Computed values

When CsSb<sub>5</sub>Te<sub>8</sub> (001) (C2/m) is calculated with r2SCAN+rVV10, the surface energy is 0.30 J m⁻².
We ran r2SCAN+rVV10 on chalcopyrite BeSiP<sub>2</sub> and found that its magnetic moment is 0.00 μB/atom.
When Li<sub>2</sub>CaI<sub>4</sub> (C2/m) is calculated with HSE06, the calculated E<sub>g</sub> (direct) is 5.10 eV.
When CdBe<sub>2</sub>Se<sub>3</sub> (Cc) is calculated with HSE06, the calculated E<sub>g</sub> (direct) is 3.32 eV and the calculated E<sub>g</sub> (with SOC) is 3.21 eV.
We ran HSE06 on silicon diselenide (Ibam) and found that its calculated E<sub>g</sub> (direct) is 3.05 eV.
When Fe<sub>4</sub>Ti<sub>2</sub>O<sub>9</sub> (Cc) (double counting: fixed, bands: pbesol, kelvin: 600) is calculated with PBEsol+DMFT at 600 K with a fixed double counting, the magnetic-ion contribution to the states at the poorer edge of the DMFT gap (0 if there is no gap or a wide band sets it) is 0.00 %.
When Ca<sub>2</sub>V<sub>3</sub>O<sub>8</sub> (C2/m) (transition: Curie) is calculated with HSE06 fit to orders, Monte Carlo, the Curie temperature T<sub>C</sub> from exchange parameters fitted to HSE06 energies of magnetic configurations is 14 K.
When Fe4Co (I4/mmm) is calculated with r²SCAN, the maximum atomic magnetic moment μ<sub>max</sub> is 2.90 μB, the magnetic polarization J is 2.51 T, the magnitude of the spin polarisation of the Fermi-level density of states is 39 % and the energy by which FM order is favored over the best competing order is 151 meV per magnetic atom.
When Na2Sr(SO4)2 (R-3m) is calculated with diffusion Monte Carlo on cohesion (with LDA's fixed nodes, against r2SCAN), the cohesive energy correction ΔE<sub>coh</sub> from diffusion quantum Monte Carlo is -0.07 eV per atom.
We ran r²SCAN on the (0001) surface of Ti2SnC MAX phase (P63/mmc) and found that its surface energy is 1.81 J m⁻².
When Nd2Zr3O8Br2 (Pbcn) is calculated with r2SCAN+rVV10, the ρ is 5.70 g/cm3 and the decomposition energy ΔE<sub>d</sub> (compound minus competing phases) is 117 meV/atom.
We ran r2SCAN+rVV10 on cesium tetrathiomolybdate (102) (Pnma) and found that its surface energy is 0.24 J m⁻².
When Tc<sub>3</sub>Os (P6<sub>3</sub>/mmc) is calculated with r²SCAN, the magnetic moment is 0.00 μB/atom.
When PbCd2Cl6 (P-31m) is calculated with r2SCAN+rVV10, the ρ is 4.42 g/cm3, the decomposition energy ΔE<sub>d</sub> (compound minus competing phases) is 25 meV/atom and the atomization energy per atom is 2.93 eV per atom.
When ZrPtSn (F-43m) is calculated with HSE06, the calculated band gap is 1.30 eV.
When YFeCo (Imma) is calculated with the RPA on formation and cohesion (on r2SCAN's orbitals) (remark: from ferromagnetic hcp Co), the RPA formation energy is -0.131 eV per atom.
When Fe<sub>3</sub>Ir (10-11) (P-6m2) is calculated with r²SCAN, the surface energy is 2.09 J m⁻².
When L21 ScAu<sub>2</sub>In is calculated with r²SCAN, the incompressibility is 117 GPa.
We ran r2SCAN+rVV10 on Cd<sub>3</sub>In<sub>2</sub>S<sub>6</sub> (R3) and found that its shear modulus of elasticity is 15 GPa and its Young modulus is 39 GPa.
When CdBeS<sub>2</sub> (Pna2<sub>1</sub>) is calculated with r2SCAN+rVV10, the magnetic moment is 0.00 μB/atom.
We ran r²SCAN on BaPt<sub>3</sub>Si (111) (P4mm) and found that its surface energy is 0.93 J m⁻².
When Ti<sub>2</sub>V<sub>2</sub>C<sub>3</sub> (R-3m) is calculated with GGA-PBEsol, the V/N is 10.2 Å3/atom.
We ran HSE06 on wurtzite-kesterite copper zinc silicon sulfide and found that its calculated E<sub>g</sub> (direct) is 3.05 eV, its ρ is 3.94 g/cm3 and its decomposition energy ΔE<sub>d</sub> (compound minus competing phases) is -27 meV/atom. Measurements on Cu2ZnSiS4 (wurtz-stannite, Pmn21) find a smallest direct gap of 3.32 eV (300 K). Measurements on Cu2ZnSiS4 (β, orthorhombic) find a density of 3.981 g/cm³ (180 K, X-ray density).
We ran HSE06 on MgGa<sub>2</sub>SnN<sub>4</sub> (Pmn2<sub>1</sub>) and found that its calculated band gap is 2.57 eV.
We ran r²SCAN on NaLuTi<sub>2</sub>O<sub>6</sub> (Pmn2<sub>1</sub>) and found that its shear modulus of elasticity is 88 GPa and its Young modulus is 227 GPa.
When CaZr<sub>2</sub>O<sub>5</sub> (C2/c) (no spin) is calculated with r²SCAN, the ΔE<sub>f</sub> is -3.54 eV per atom.
When Hg<sub>2</sub>Ge<sub>2</sub>As<sub>3</sub>P (201) (C2) is calculated with r²SCAN, the surface energy is 0.49 J m⁻².
We ran HSE06 on Tl<sub>3</sub>MnO<sub>6</sub> (R-3) and found that its ρ is 9.34 g/cm3 and its decomposition energy ΔE<sub>d</sub> (compound minus competing phases) is 52 meV/atom.
We ran r²SCAN on Th<sub>2</sub>Cu<sub>2</sub>Pb (Cmmm) and found that its V/N is 23.5 Å3/atom.
When magnesium tetraboride (Pnma) is calculated with r2SCAN, harmonic, the softest optical mode frequency at the Γ point (r2SCAN, negative for an unstable mode) is 92 1/cm, the highest q = 0 phonon frequency from the analytic part of the r2SCAN dynamical matrix is 1130 1/cm, the DFT (r2SCAN) frequency of the lowest-lying period-doubling lattice mode (imaginary taken as negative) is 92 1/cm, the r2SCAN imaginary soft-mode frequency (most negative value, 0 if none) is 0 1/cm, the maximum phonon wavenumber at the r2SCAN level is 1135 1/cm and the r2SCAN phonon frequency averaged over all modes is 593 1/cm.
When Ba<sub>4</sub>S<sub>3</sub>Cl (Cmmm) is calculated with r²SCAN, the shear modulus of elasticity is 23 GPa and the Young modulus is 59 GPa.
We ran r2SCAN+rVV10 on Hg3TeS2 (Cc) and found that its V/N is 28.4 Å3/atom.